Simulation summary

| Formula | Space group | System | Method | Minimum Rh–Te interatomic distance in charge state 0 [angstrom] | off-centre displacement of the Rh atom at charge 0 [angstrom] |
|---|---|---|---|---|---|
| BiSbTe$_3$ | P2/m | bismuth-site rhodium (Rh$_\text{Bi}$), alloy with an ordered atomic arrangement | r2SCAN+rVV10 | 2.70 | 0.31 |